{"compound": "a shorted capacitor of polar (Pca21) ZrO2 (001) between Ti-ended TiN(111) electrodes", "system": "8 cation planes thick, rock-salt TiN strained to fit the film, abrupt single-domain model, polarization counted from cubic fluorite, with 1 O added for each outermost cation at its top interface", "method": "spin-polarized r2SCAN+rVV10 on geometries relaxed without spin", "remark": "not checked against measurements", "energy difference between the polarities (polarized up minus down) [J/m²]": -0.33}